rev-vdW-DF2 predicts that cyclo[CCH(O)CHCHCHCH]* → CHCHCHCHCCHO* on Ir(211) (remark: this method missed its lab check) has a barrier height from the adsorbed reactant to the transition state of 0.56 eV.

r2SCAN+rVV10//rev-vdW-DF2 predicts that CHCHC(CHC)CHCH* → CHCHC(CHC)CHC* + H* on Co(0001) (remark: the same calculation in rev-vdW-DF2 missed its lab check; its magnetic state may differ from rev-vdW-DF2's) has a barrier height from the adsorbed reactant to the transition state of 0.68 eV.

r2SCAN+rVV10//rev-vdW-DF2 gives the reaction Ru(dmbd)(CO)3* → Ru(CH3C(CH)C(CH2)CH3)(CO)3* + H* on Ru(0001) precovered with 10.1 H per nm² (1.59 nm² cell, dmbd: 2,3-dimethylbutadiene) (remark: the same calculation in rev-vdW-DF2 missed its lab check on clean surfaces' barriers; the search may have missed a lower arrangement of the layer) a barrier height from the adsorbed reactant to the transition state of 0.67 eV and a transition-state energy referenced to the vapor-phase reactant of -2.97 eV.

r2SCAN+rVV10//rev-vdW-DF2 predicts that CO2* → CO* + O* on W(110) (remark: the same calculation in rev-vdW-DF2 missed its lab check) has a barrier height from the adsorbed reactant to the transition state of 0.18 eV and a transition-state energy referenced to the vapor-phase reactant of -1.71 eV.

rev-vdW-DF2 gives CH3CHNCH3* → CH3CNCH3* + H* on the Al-terminated θ-CuAl2(001) surface (remark: this method missed its lab check) a barrier height from the adsorbed reactant to the transition state of 1.13 eV and a transition-state energy referenced to the vapor-phase reactant of -1.03 eV.

r2SCAN+rVV10//rev-vdW-DF2 gives transfer of one H atom from adsorbed cyclo[CH2CH2CH2CH2CH2CH] to the surface, giving cyclo[CH2CH2CH2CH2CHCH]*, on the aluminum-terminated (100) facet of RuAl (remark: the same calculation in rev-vdW-DF2 missed its lab check) a barrier height from the adsorbed reactant to the transition state of 1.27 eV.

r2SCAN+rVV10//rev-vdW-DF2 gives Al(CH3)2Cl* dissociation into Al(CH3)Cl* and CH3* on Rh(111) (remark: the same calculation in rev-vdW-DF2 missed its lab check; it probably has a faster way to split; the slab's lower magnetic state isn't used) a barrier height from the adsorbed reactant to the transition state of 0.03 eV and a transition-state energy referenced to the vapor-phase reactant of -2.41 eV.

rev-vdW-DF2 predicts that the transfer of hfac from adsorbed SiOC(CF3)(CHC(CF3)(O)) to the Cu(111) surface to leave an adsorbed Si atom (hfac: hexafluoroacetylacetonate) (remark: this method missed its lab check; only an estimate, as no saddle converged) has a barrier height from the adsorbed reactant to the transition state of 0.41 eV.

RPBE//rev-vdW-DF2 predicts that the reaction EtCpH* → (EtCp)* + H* on Si-terminated NiSi2(111) (EtCpH: 1-ethylcyclopentadiene) has a barrier height from the adsorbed reactant to the transition state of 0.93 eV and a transition-state energy referenced to the vapor-phase reactant of 0.72 eV.

optB88-vdW//rev-vdW-DF2 predicts that the reaction Al(C2H5)2(EtCp)* → Al(C2H5)2* + (EtCp)* on Al/Ir-terminated IrAl(110) (remark: the same calculation in rev-vdW-DF2 missed its lab check) has a barrier height from the adsorbed reactant to the transition state of 0.64 eV and a transition-state energy referenced to the vapor-phase reactant of -2.43 eV.

r2SCAN+rVV10//rev-vdW-DF2 gives CHNH* → CH* + NH* on Al/Co-terminated CoAl(110) (remark: the same calculation in rev-vdW-DF2 missed its lab check; the slab's lower magnetic state isn't used) a barrier height from the adsorbed reactant to the transition state of 0.92 eV.

RPBE//rev-vdW-DF2 predicts that the reaction CH2CHCCH* → CHCHCCH* + H* on Co/Si-terminated CoSi2(110) has a barrier height from the adsorbed reactant to the transition state of 0.73 eV and a transition-state energy referenced to the vapor-phase reactant of -0.99 eV.

optB88-vdW//rev-vdW-DF2 gives the reaction Mo(C2H5)F3* → Mo(C2H5)F2* + F* on Mo(110) (remark: the same calculation in rev-vdW-DF2 missed its lab check; the saddle has no imaginary mode on a rigid slab) a barrier height from the adsorbed reactant to the transition state of 0.44 eV.

rev-vdW-DF2 predicts that the formation of adsorbed molybdenum and iodine atoms from adsorbed MoI on silicon-terminated hexagonal MoSi2(10-11) (remark: this method missed its lab check; the surface itself rearranges; the saddle is mainly another motion than the bond's breaking) has a barrier height from the adsorbed reactant to the transition state of 1.04 eV.

optB88-vdW//rev-vdW-DF2 gives the reaction Ti(cyclo[CCHCHCHCH])(CH3)2(Cp)* → Ti(CH3)2(Cp)* + cyclo[CCHCHCHCH]* on N/Ti-terminated TiN(100) (remark: the same calculation in rev-vdW-DF2 missed its lab check; only an estimate, as no saddle converged) a barrier height from the adsorbed reactant to the transition state of 0.65 eV.

r2SCAN+rVV10//rev-vdW-DF2 gives the decomposition of HfNF* into HfF* and N* over Hf/N-terminated HfN(100) (remark: the same calculation in rev-vdW-DF2 missed its lab check; the saddle has no imaginary mode on a rigid slab; the program warned about an electronic state) a barrier height from the adsorbed reactant to the transition state of 3.37 eV.

r2SCAN+rVV10//rev-vdW-DF2 gives splitting of chemisorbed MoF3 into adsorbed MoF2 and a fluorine adatom on Si-terminated Mo5Si3(110) (remark: the same calculation in rev-vdW-DF2 missed its lab check) a barrier height from the adsorbed reactant to the transition state of 0.19 eV.

r2SCAN+rVV10//rev-vdW-DF2 gives the decomposition of SiCl2I* into SiClI* and Cl* over Si/Ti-terminated TiSi2(131) in the C54 phase (lattice constants ordered a < b < c) (remark: the same calculation in rev-vdW-DF2 missed its lab check; the saddle is mainly another motion than the bond's breaking; further bonds break past the saddle) a barrier height from the adsorbed reactant to the transition state of 0.46 eV.

RPBE//rev-vdW-DF2 predicts that the splitting of surface-bound NO into adsorbed nitrogen and oxygen atoms on Ni(111) has a barrier height from the adsorbed reactant to the transition state of 1.55 eV.

r2SCAN+rVV10//rev-vdW-DF2 gives the elementary step SiH3N(CH3)2* → SiH2N(CH3)2* + H* at the Co/Si-terminated (100) surface of CoSi (remark: the same calculation in rev-vdW-DF2 missed its lab check; it probably has a faster way to split; the slab's lower magnetic state isn't used) a barrier height from the adsorbed reactant to the transition state of 0.09 eV and a transition-state energy referenced to the vapor-phase reactant of -2.25 eV.

r2SCAN+rVV10//rev-vdW-DF2 predicts that the decomposition of surface-bound CHOH to surface-bound CH and OH on silicon-terminated TaSi2(10-12) (remark: the same calculation in rev-vdW-DF2 missed its lab check; the surface itself rearranges) has a barrier height from the adsorbed reactant to the transition state of 0.51 eV.

RPBE//rev-vdW-DF2 gives the formation of adsorbed EtCp and SiI3 from adsorbed cyclo[C(CH2CH3)(SiI3)CHCHCHCH] on CsCl-type RuSi(110) terminated by both ruthenium and silicon (remark: a lower path, on which other bonds change too, may exist; only an estimate, as no saddle converged; the reactant is unbound in this method, so this means little) a barrier height from the adsorbed reactant to the transition state of 1.35 eV.

rev-vdW-DF2 predicts that splitting of chemisorbed AlH3I into adsorbed AlH3 and an iodine adatom on Al-terminated Al3Ti(110) (remark: this method missed its lab check) has a barrier height from the adsorbed reactant to the transition state of 0.27 eV.

rev-vdW-DF2 gives the reaction COOH* → CO2* + H* on Al/Rh-terminated RhAl(110) (remark: this method missed its lab check) a barrier height from the adsorbed reactant to the transition state of 1.08 eV.